DFT results

[HSE06] Al2O7Si2 in #15, point defect Cl_O, site 8f at 0.21 0.42 0.11: (+1/-1) transition level above the valence band = 5.54 eV, (+1/-1) transition level below the conduction band = 1.65 eV